Calculated properties

At the HSE06 level, As5BiCa8 in I-4 shows a computed band-gap energy of 0.00 eV.
At the HSE06 level, CuZn2(PO4)2 in P-1 shows a computed band-gap energy of 4.03 eV.
According to HSE06, BaAuO2 in C2/m has a computed band-gap energy of 2.74 eV.
According to HSE06, LaMnSe3 in Pnma has a computed band-gap energy of 0.00 eV.
At the HSE06 level, Mn3B7O13Br in F-43c shows a computed band-gap energy of 5.43 eV.
According to HSE06, PbPdUO6 in P-31c has a computed band-gap energy of 2.39 eV.
At the r2SCAN level, Co5Fe2Ge in Pbam shows a computed band-gap energy of 0.00 eV.
According to r2SCAN, Ba2Pd4PtSb3 in P-4m2 has a computed band-gap energy of 0.00 eV.
At the HSE06 level, CaPaS4Tl2 in P2/m shows a computed band-gap energy of 0.94 eV.
At the HSE06 level, GeSe3Si2Y6 in C2/m shows a computed band-gap energy of 0.00 eV.
According to HSE06, CdKPS4 in P21/m has a computed band-gap energy of 3.10 eV.
At the HSE06 level, CCl2EuN2Sr in Cm shows a computed band-gap energy of 3.23 eV.